BaTi(AsO4)2 (C2/m)
functional: r2SCAN
splitting of the top two valence bands: 0.01 eV

Ca3Mg3In8 (Immm)
functional: r2SCAN
bare Drude plasma energy: 3.93 eV
lowest of the three principal unscreened plasma energies: 3.35 eV
lowest plasmon excitation energy: 11.43 eV
plasmonic figure of merit −ε′/ε″ at 633 nm: 0.19
total solar absorptance of an opaque surface: 34 %
visible light transmittance of a 10 nm film: 14 %

SrCa2Ga3 (Cmmm)
functional: r2SCAN
K0: 38 GPa

CdIBr (P3m1)
functional: r2SCAN shifted to the HSE06 gap + SOC
refractive index in the long-wavelength limit: 2.14
high-frequency dielectric constant: 4.57
real refractive index (589 nm): 2.23
Δn (long-wavelength limit): 0.045
optical anisotropy Δn (589 nm): 0.053
Abbe number (νd): 16

Fr2RbBr3 (P-3m1)
functional: HSE06
calculated direct band gap: 5.15 eV
calculated band gap with SOC: 4.92 eV
calculated Eg^dir (with SOC): 4.94 eV

Ba2Pd2Sn (C2/c)
functional: r2SCAN
formation energy: -0.72 eV atom⁻¹

Cs2ThU3O12 (R-3m)
functional: r2SCAN + SOC
valence-band spin splitting: 0.00 meV
spin-splitting coefficient αVB: 0.00 eV Å
spin splitting ΔCB: 0.00 meV
CB spin-splitting coefficient α: 0.00 eV Å

Sc3Ir2Zn (Cmmm)
functional: r2SCAN
nearest-neighbour Sc–Ir distance: 2.78 Å
nearest-neighbour Sc–Zn distance: 2.81 Å